Crystal	Case	Method	Remark	log₁₀ rate constant (s⁻¹) at 200 °C	log₁₀ rate constant (s⁻¹) at 300 °C	log₁₀ rate constant (s⁻¹) at 400 °C
N diffusion into the Ru(10$\bar{1}$1) surface	N areal density 1.5 nm⁻², from the energetically preferred site in the top 2.15 Å to that 2.15–4.3 Å below the surface	rev-vdW-DF2 + harmonic transition-state theory	this method missed its lab check	-6.4	-3.0	-0.6
O diffusion from a deeper to a shallower site at Al/Rh-terminated RhAl(110)	1.3 O atoms/nm², from the lowest-energy site at a depth of 2.15–4.3 Å to the lowest-energy site within 2.15 Å below the surface	BEEF-vdW + harmonic transition-state theory on rescaled rev-vdW-DF2 geometries and vibrations	not checked against measurements	11.7	12.0	12.2
inward diffusive transport of Si at the mixed Al–Ru termination of RuAl(110)	1.3 Si atoms/nm², from the most stable surface site to the most stable site 2.15–4.3 Å below the surface	RPBE + harmonic transition-state theory on rescaled rev-vdW-DF2 geometries and vibrations	not checked against measurements; the saddle leads to a state with a displaced host atom	-37.8	-29.0	-22.9
H penetration into stepped Rh(211)	θ_H = 1.4 atoms/nm², lowest surface minimum → lowest subsurface minimum ≤ 2.15 Å deep, tunneling excluded	RPBE + harmonic transition-state theory on rescaled rev-vdW-DF2 geometries and vibrations	the same calculation in rev-vdW-DF2 missed its lab check	3.8	5.4	6.5